Computed values

r2SCAN meta-GGA predicts that interstitially incorporated Re in amorphous Ru70Ta30 (inserted into the largest voids, then relaxed, average over sites) (remark: not checked against measurements; a learned potential made the glass) has a formation energy in the Re-rich limit (bulk Re reference) of 0.29 eV and an E_sol at the saddle point of the easiest hop, referenced to bulk Re of 1.93 eV.